Calculated properties

ScGa2Al3N6 in P3m1, O substituting for N (site 4 of 6), 1 in 18
functional: r2SCAN+rVV10
total magnetic moment per cell: 0.920 μB
largest atomic spin magnetic moment: 0.102 μB

lonsdaleite Si, Mn_Si defect, 1 in every 72 substituted
functional: M05
total magnetic moment per cell: 3 μB
largest atomic spin magnetic moment: 3.614 μB

Mo2NbW3 in P4/mmm, Hf_W defect (next to 8 W), 1 in every 12 substituted
functional: SOGGA
remark: doubtful: it includes the strain energy of another functional's geometry
substitutional energy: -0.05 eV

BaO6Sc2Sr2 in I4/mmm
functional: PBEsol
lowest zone-centre optic mode frequency (negative when imaginary): 58.87 cm-1

K2Mo3As3 in P-6m2
functional: BEEF-vdW
density of states N(E) averaged over approximately E_F ± 0.4 eV: 0.541 states/eV per atom

PdRu4Ti5 in P4/mmm
functional: PET-OMat-S (machine-learned potential)
G_H: 78.51 GPa
VRH-averaged elastic modulus E: 207.0 GPa
C11: 329.5 GPa
C12: 112.5 GPa
C13: 146.0 GPa
C33: 246.9 GPa

InNZr2 MAX phase, Bi_In defect, 1 in every 8 substituted
functional: PBEsol
density of states N(E) averaged over approximately E_F ± 0.4 eV: 0.419 states/eV per atom

CuBSe2 in Pna21
functional: PBEsol
incompressibility: 100 GPa